DFT results

According to r2SCAN meta-GGA, Ca3Ga3Ge3O14 in P321 has a net magnetization of 0.0 Bohr magnetons per atom.
According to r2SCAN meta-GGA, Al4SiC4 in I-42m has a G of 137 GPa and an elastic modulus of 323 GPa.
According to r2SCAN meta-GGA, the Ba2GaTaO6(110) surface in Fm-3m has a γ_surf of 1.2 J/m2.
At the r2SCAN meta-GGA level, Ti5Si2Sb2 in Cmce shows a formation energy of -0.7 eV atom⁻¹.
At the DFT (PBEsol) level, ScHfRe3Al in P63mc shows a formation energy of -0.4 eV atom⁻¹.
At the r2SCAN meta-GGA level, the SrRhGe3(111) surface in Cmmm shows a γ_surf of 0.9 J/m2.
According to r2SCAN meta-GGA, Ta6RhGa in Pm-3 has a mean atomic volume of 17 Å³ per atom.
According to r2SCAN+rVV10, PdS2 in Fd-3m has a density ρ of 4.74 g cm⁻³, a decomposition energy ΔE_d (compound minus competing phases) of 109 meV atom⁻¹ and an E_coh per atom of 3.77 eV atom⁻¹. As measured, PdS2 (orthorhombic, Pbca) has a density of 4.71 g/cm³.
According to r2SCAN meta-GGA, the Ni2Pt7Zn7Ga2(110) surface in Cmmm (NM calculation) has a γ_surf of 1.7 J/m2.
At the r2SCAN meta-GGA level, Ca2HfO4 in Pmc21 shows a G of 66 GPa and an elastic modulus of 170 GPa.
At the HSE06 hybrid DFT level, Ge2OS in R-3 shows a net magnetization of 0.0 Bohr magnetons per atom.
According to r2SCAN+rVV10, Ge2TeI2 in R-3m has a net magnetization of 0.0 Bohr magnetons per atom.
According to r2SCAN meta-GGA, the La2Pd6Si(0001) surface in R-3m has a γ_surf of 1.0 J/m2.
According to a learned potential, on slabs that it relaxed and DFT didn't, SrO2 in I4/mmm has a Wulff-averaged surface energy from slabs optimized by a machine learning interatomic potential without DFT relaxation of 0.53 J/m2, a Wulff area fraction of the main facet family from slabs relaxed with a machine-learning potential but not with DFT of 51 %, a Wulff shape flatness (MLIP-relaxed slabs, no DFT relaxation) of 1.92, a Wulff shape elongation (MLIP-relaxed slabs, no DFT relaxation) of 1 and a sphericity Ψ of the Wulff construction from slabs optimized with a machine-learned interatomic potential and not with DFT of 0.77.
According to r2SCAN meta-GGA, LuV31C31H in Cm has a mean atomic volume of 9 Å³ per atom.
According to r2SCAN meta-GGA, Mo3C2 in R-3c has a mean atomic volume of 12 Å³ per atom.
At the r2SCAN+rVV10 level, YF3 in P-3c1 shows a degree of elongation of the equilibrium particle shape of 1, a flatness of the minimum-surface-energy crystal shape of 1.05, a fraction of the Wulff shape covered by the predominant {hkl} family of 41 %, a mean surface energy of the equilibrium morphology of 0.89 J/m2, a formation energy at a particle size of 5 nm of -4.439 eV atom⁻¹ and a Wadell sphericity of the Wulff polyhedron of 0.92.
At the r2SCAN+rVV10 level, GdInGe30Te24Se8 in Cm (remark: the magnetic order is undecided) shows a net magnetization of 0.1 Bohr magnetons per atom.
At the r2SCAN meta-GGA level, MgTiN2 in Pmc21 shows a density ρ of 3.64 g cm⁻³, a decomposition energy ΔE_d (compound minus competing phases) of 48 meV atom⁻¹ and an E_coh per atom of 5.51 eV atom⁻¹.
According to r2SCAN meta-GGA, Ta2AlB6 in P6/mmm has a density ρ of 9.44 g cm⁻³, a decomposition energy ΔE_d (compound minus competing phases) of 110 meV atom⁻¹, an E_coh per atom of 6.73 eV atom⁻¹ and a density of states at the Fermi energy of 0.22 per eV per atom.
According to r2SCAN meta-GGA, Al3V3O8 in R-3m has a formation energy of -2.9 eV atom⁻¹.
According to r2SCAN meta-GGA, NbS2 in I4/mcm has a formation energy of -1.0 eV atom⁻¹. In experiments on NbS2 (phase not stated), the formation enthalpy is -356 kJ/mol (298.15 K).
According to r2SCAN+U, ZnMo2O4 in C2/c has a decomposition energy ΔE_d (compound minus competing phases) of 105 meV atom⁻¹.
At the r2SCAN meta-GGA level, ScRhTe in F-43m shows a formation energy of -1.2 eV atom⁻¹.
According to r2SCAN meta-GGA, HfZr2C3 in Immm has a net magnetization of 0.0 Bohr magnetons per atom.
At the HSE06+D3 level, RbAl2SbTe2 in P-4m2 shows a calculated bandgap energy of 1.8 eV.
According to r2SCAN meta-GGA, NdNiSb2 in P4/nmm has a density ρ of 7.85 g cm⁻³, a decomposition energy ΔE_d (compound minus competing phases) of 45 meV atom⁻¹ and a density of states at the Fermi energy of 0.59 per eV per atom.
At the r2SCAN meta-GGA level, LiRu9 in P-3m1 shows a density ρ of 11.06 g cm⁻³, a decomposition energy ΔE_d (compound minus competing phases) of 21 meV atom⁻¹, an E_coh per atom of 5.80 eV atom⁻¹ and a density of states at the Fermi energy of 0.75 per eV per atom.
At the r2SCAN meta-GGA level, the (010) surface of Cs4Zn3F10 in Cmce shows a γ_surf of 0.3 J/m2.
At the r2SCAN meta-GGA level, Nb3As in Pm-3n shows a density ρ of 8.72 g cm⁻³, an E_coh per atom of 5.95 eV atom⁻¹ and a density of states at the Fermi energy of 0.358 per eV per atom.
According to HSE06 hybrid DFT, La3Sc2Al3O12 in Ia-3d has a net magnetization of 0.0 Bohr magnetons per atom.
At the HSE06 hybrid DFT level, In4AlAs5 in I-4m2 shows a formation energy of -0.4 eV atom⁻¹.